Simulation summary

When Ru2TiO6 (No. 65) is calculated with r2SCAN, the largest atomic moment is 0.89 μB, the magnetisation is 0.00 T and the size of the spin polarisation at Fermi level is 17 %.